Simulation summary

We ran LAK on r2SCAN geometries on an O atom (bonded to 1 In and 2 Ga; 3.14 Å from the defect) at an O vacancy (charge 0; the missing O was bonded to 2 In and 1 Ga; nearest metals In at 1.4 Å, Ga at 1.7 Å, In at 2.2 Å, Ga at 3.7 Å and Ga at 3.7 Å) in non-crystalline InGaZnO4 (remark: such values missed their lab check; a learned potential made the glass) and found that its oxygen-17 quadrupolar coupling C_Q is 4.70 MHz.